Task: estimate the B2GP-PLYP-D3(BJ)//ωB97X-D3(BJ) result for the gas-phase dissociative ionization e⁻ + SnCl3(StBu) → SnCl2(StBu) + Cl⁺ + 2 e⁻ (remark: not checked against measurements).
Answer: 0 K thermochemical threshold energy 16.43 eV

Task: estimate the r2SCAN-D4//ωB97X-D3(BJ) result for the gas-phase ion-pair formation e⁻ + NiCl2(SMe2) → NiCl(SMe2)⁺ + Cl⁻ + e⁻ (remark: not checked against measurements; an electronic state is unsure).
Answer: 0 K thermochemical threshold energy 7.41 eV

Task: estimate the CCSD(T)//ωB97X-D3(BJ) result for the reaction MoOCl(g) + e⁻ → MoO⁻(g) + Cl(g) (remark: not checked against measurements; some of this molecule's thresholds have a large triples correction; a ground state's spin is unsure).
Answer: 0 K thermochemical threshold energy 3.51 eV

Task: estimate the CCSD(T)//ωB97X-D3(BJ) result for the reaction AlOF2(g) + e⁻ → AlOF(g) + F⁻(g) (remark: not checked against measurements).
Answer: 0 K thermochemical threshold energy 1.59 eV

Q: What does r2SCAN-D4//ωB97X-D3(BJ) give for the gas-phase electron-impact dissociative ionization e + CH2ClBr → CHClBr⁺ + H + 2e?
A: The 0 K thermochemical threshold energy is 12.07 eV.

Task: estimate the B2GP-PLYP-D3(BJ)//ωB97X-D3(BJ) result for the gas-phase dissociative ionization e⁻ + HfF4(NCMe) → HfF4 + MeCN⁺ + 2 e⁻ (NCMe: acetonitrile) (remark: not checked against measurements).
Answer: 0 K thermochemical threshold energy 12.93 eV

Q: What does PBE0-D3(BJ)//ωB97X-D3(BJ) give for the gas-phase dissociative electron attachment e⁻ + n-C6H14 → nPr⁻ + nPr (parent molecule: hexane) (remark: not checked against measurements)?
A: The 0 K thermochemical threshold energy is 3.77 eV.

Task: estimate the B2GP-PLYP-D3(BJ)//ωB97X-D3(BJ) result for dissociative ionization of gaseous BH2(AsH3) to BH2⁺ + AsH3 + 2e⁻ by electron impact (remark: not checked against measurements; the neutral has a lower form).
Answer: 0 K thermochemical threshold energy 9.23 eV

Q: What does r2SCAN-D4//ωB97X-D3(BJ) give for the gas-phase dissociative ionization e⁻ + MeNO2 → NO2 + CH3⁺ + 2 e⁻ (parent molecule: nitromethane)?
A: The 0 K thermochemical threshold energy is 12.39 eV.

Task: estimate the PBE0-D3(BJ)//ωB97X-D3(BJ) result for the H⁻ + NiF⁺ ion-pair channel of gas-phase NiHF under electron impact (remark: not checked against measurements).
Answer: 0 K thermochemical threshold energy 11.33 eV

Task: estimate the ωB97M-V//ωB97X-D3(BJ) result for the gas-phase dissociative electron attachment e⁻ + AsH(NHMe)2 → AsH(NHMe) + NHMe⁻ (remark: not checked against measurements).
Answer: 0 K thermochemical threshold energy 2.19 eV

Q: What does r2SCAN-D4//ωB97X-D3(BJ) give for the gas-phase dissociative electron attachment e⁻ + ZrCp2Me2 → ZrCpMe2 + Cp⁻ (remark: not checked against measurements)?
A: The 0 K thermochemical threshold energy is 2.43 eV.

Q: What does ωB97M-V//ωB97X-D3(BJ) give for the gas-phase dissociative ionization e⁻ + IrCp(CO)(N2) → IrCp(CO)⁺ + N2 + 2 e⁻ (remark: not checked against measurements)?
A: The 0 K thermochemical threshold energy is 8.15 eV.

Q: What does r2SCAN-D4//ωB97X-D3(BJ) give for the electron-induced heterolytic dissociation Ru(CO)2(PH3) → Ru(CO)2⁻ + PH3⁺ in the gas phase (remark: not checked against measurements)?
A: The 0 K thermochemical threshold energy is 9.62 eV.

Q: What does CCSD(T)//ωB97X-D3(BJ) give for the gas-phase reaction e + SOCl2 → SOCl + Cl⁺ + 2e (remark: not checked against measurements)?
A: The 0 K thermochemical threshold energy is 15.04 eV.

Q: What does CCSD(T)//ωB97X-D3(BJ) give for the gas-phase ion-pair formation e⁻ + ZnEt(NHMe) → ZnEt⁻ + NHMe⁺ (rearranged) + e⁻ (remark: not checked against measurements)?
A: The 0 K thermochemical threshold energy is 8.49 eV.

Task: estimate the ωB97M-V//ωB97X-D3(BJ) result for the gas-phase electron-impact dissociative ionization e + NbO2Br → NbO2⁺ + Br + 2e (remark: not checked against measurements).
Answer: 0 K thermochemical threshold energy 11.82 eV

Task: estimate the B2GP-PLYP-D3(BJ)//ωB97X-D3(BJ) result for the gas-phase dissociative electron attachment e⁻ + PH2Ph → PH2 + Ph⁻ (remark: not checked against measurements).
Answer: 0 K thermochemical threshold energy 2.44 eV

Task: estimate the B2GP-PLYP-D3(BJ)//ωB97X-D3(BJ) result for fragmentation of a free Ir(OH) molecule into Ir⁺ + OH⁻ by inelastic electron scattering (remark: not checked against measurements; a ground state's spin is unsure).
Answer: 0 K thermochemical threshold energy 10.38 eV

Q: What does r2SCAN-D4//ωB97X-D3(BJ) give for the gas-phase reaction e + SiHFClBr → SiHFCl + Br⁺ + 2e (remark: not checked against measurements)?
A: The 0 K thermochemical threshold energy is 15.84 eV.

Task: estimate the B2GP-PLYP-D3(BJ)//ωB97X-D3(BJ) result for the gas-phase ion-pair formation e⁻ + Ru(CO)3(tBu-dad) → Ru(CO)2(tBu-dad)⁻ + CO⁺ + e⁻ (tBu-dad: 1,4-di-tert-butyl-1,4-diazabutadiene) (remark: not checked against measurements; spin-contaminated).
Answer: 0 K thermochemical threshold energy 13.39 eV

Task: estimate the PBE0-D3(BJ)//ωB97X-D3(BJ) result for the electron-impact fragmentation of Zr(SH)2 gas into the positive ion Zr(SH)⁺ and the negative ion SH⁻ (remark: not checked against measurements; a ground state's spin is unsure).
Answer: 0 K thermochemical threshold energy 8.29 eV

Task: estimate the ωB97M-V//ωB97X-D3(BJ) result for the gas-phase dissociative electron attachment e⁻ + GeMe2Br2 → GeMe2Br + Br⁻ (remark: not checked against measurements).
Answer: 0 K thermochemical threshold energy 0.33 eV

Task: estimate the CCSD(T)//ωB97X-D3(BJ) result for the electron-induced heterolytic dissociation BH(PH3) → BH⁻ + PH3⁺ in the gas phase (remark: not checked against measurements).
Answer: 0 K thermochemical threshold energy 10.38 eV

Task: estimate the ωB97M-V//ωB97X-D3(BJ) result for the gas-phase ion-pair formation e⁻ + TeH(OMe) → TeH⁻ + OCH3⁺ (rearranged) + e⁻ (remark: not checked against measurements).
Answer: 0 K thermochemical threshold energy 7.13 eV

Task: estimate the B2GP-PLYP-D3(BJ)//ωB97X-D3(BJ) result for the gas-phase ion-pair formation e⁻ + SnMe(OMe)2 → SnMe(OMe)⁻ + OCH3⁺ (rearranged) + e⁻ (remark: not checked against measurements).
Answer: 0 K thermochemical threshold energy 8.34 eV

Task: estimate the r2SCAN-D4//ωB97X-D3(BJ) result for the gas-phase reaction e + CrF2 → CrF + F⁺ + 2e (remark: not checked against measurements).
Answer: 0 K thermochemical threshold energy 22.63 eV

Task: estimate the r2SCAN-D4//ωB97X-D3(BJ) result for the gas-phase dissociative electron attachment e⁻ + AuMe(PF3) → Au(PF3) + CH3⁻ (remark: not checked against measurements).
Answer: 0 K thermochemical threshold energy 3.29 eV

Task: estimate the B2GP-PLYP-D3(BJ)//ωB97X-D3(BJ) result for the gas-phase dissociative ionization e⁻ + ScCl2(SMe) → ScCl(SMe)⁺ + Cl + 2 e⁻ (remark: not checked against measurements).
Answer: 0 K thermochemical threshold energy 11.78 eV

Q: What does CCSD(T)//ωB97X-D3(BJ) give for the gas-phase dissociative electron attachment e⁻ + ZnMeBr → ZnBr + CH3⁻ (remark: not checked against measurements)?
A: The 0 K thermochemical threshold energy is 3.19 eV.

Task: estimate the PBE0-D3(BJ)//ωB97X-D3(BJ) result for the gas-phase dissociative electron attachment e⁻ + IrCp(CO)(NMe3) → IrCp(CO)⁻ + NMe3 (remark: not checked against measurements).
Answer: 0 K thermochemical threshold energy 0.11 eV

Task: estimate the PBE0-D3(BJ)//ωB97X-D3(BJ) result for the gas-phase dissociative electron attachment e⁻ + SiI(NMe2)2 → Si(NMe2)2 + I⁻ (remark: not checked against measurements).
Answer: 0 K thermochemical threshold energy -1.24 eV